| Crystal | Case | Functional | Remark | Result |
|---|---|---|---|---|
| adsorbate-free Si₀.₂₅Ge₀.₇₅(001)-2×1 | gain peak (mostly the Si-H stretch of SiH bonded to two Ge and Si) in the infrared difference spectrum (after less before, reacting groups only, field normal to the surface, 20 cm-1 line width) of the step BH3(g) → BH2* + H* (at the two atoms of one dimer (bare Si and bare Si)), 2.5 nm² supercell | r2SCAN+rVV10 | the product may have lower forms | harmonic wavenumber 2121 cm-1 |
| otherwise uncovered (110) surface of GaSb | reaction PHC(CH3)3* → PH* + H* + CH2C(CH3)2(g) (β-hydride elimination; the group's β H atom goes to a surface Sb atom that is three or more bonds from its site) at two bonded surface atoms (Ga-PHC(CH3)3 and Sb-H), surface cell area 1.58 nm² | transition-state theory on rev-vdW-DF2//r2SCAN+rVV10 | not checked against measurements; a lower path may exist; the products lie above the transition state | log10 of the rate constant of crossing the barrier in s⁻¹ (from the start of the path, 400 °C) -3.9; log10 of the rate constant of crossing the barrier in s⁻¹ (from the start of the path, 550 °C) -0.5; log10 of the rate constant of crossing the barrier in s⁻¹ (from the start of the path, 700 °C) 1.9 |